When S 2p core electrons in Cu₂Ga₂SSe₃ (C2) (reference: 2H-TaS2, in space group 194) is calculated with r²SCAN, the binding energy relative to the valence band maximum is 162.46 eV, the BE shift is 1.65 eV, the initial-state component of the XPS chemical shift is 1.20 eV and the screening correction to the initial-state core-level shift is 0.45 eV. We ran r²SCAN on MgAl2O4 spinel (Fd-3m) and found that its average on-site force constant of Mg is 239 N/m, its average on-site force constant of Al is 334 N/m and its average on-site force constant of O is 279 N/m.